Calculated properties

Within r²SCAN, ordered In1.5Al0.5O3 (Ia-3) is found to have a magnetic moment of 0.00 μB per atom.

Ag2CdSnTe4 (I-4) was studied in HSE06, where its magnetic moment equals 0.00 μB per atom.

Within r²SCAN+U, TbCrTeO6 (P-31c) (remark: 4f moments left out) is found to have a magnetic moment of 0.00 μB per atom.

Within r²SCANh, rhombohedral BiFeO3 (R3c) is found to have a magnetic moment of 0.00 μB per atom. In experiments on BiFeO3 (perovskite), the saturation moment per atom is 0.01 μB (in a saturating field, 5 K, weak ferromagnetism of canted antiferromagnet, epitaxial film, SQUID magnetometry).

Within r²SCAN, MnCoAl2 (I4/mmm) (remark: the magnetic order is undecided) is found to have a magnetic moment of 0.00 μB per atom.

Within r²SCAN+rVV10, SrZnSnSe4 (Ama2) is found to have a magnetic moment of 0.00 μB per atom.

Within r²SCAN, cubic PbTiO3 (Pm-3m) is found to have a magnetic moment of 0.00 μB per atom.

Mg8ZnN6 (P6_3/mcm) was studied in r²SCAN, where its magnetic moment equals 0.00 μB per atom.